Compound & Space group & System & Method & Density of states within about 0.4 eV of the Fermi level [states/eV per atom] & Spin polarisation near the Fermi level [%] & Net spin moment of the cell [μB] & Largest spin moment on one atom [μB] \\
\hline
YMn2B2 & I4/mmm & neutral Mn vacancy, 25-atom cell & HSEsol & 0.297 & 3.70 & 20.14 & 3.014 \\